First-principles data

Task: estimate the r2SCAN result for the Au2Hf(001) surface (space group I4/mmm, No. 139).
Answer: work function 5.28 eV